## amorphous oxide with a metal composition of In:Ga:Zn = 1:3:2, O atom (bonded to 2 Ga and 2 Zn; 3.59 Å from the defect) at an O vacancy (charge +2; the missing O was bonded to 1 In and 3 Ga; nearest metals Ga at 2.2 Å, In at 2.3 Å, Ga at 2.5 Å, Ga at 2.6 Å and Ga at 3.0 Å)
HSE06 on r²SCAN geometries results
remark: such values missed their lab check; a learned potential made the glass
¹⁷O QCC (C_Q): 3.84 MHz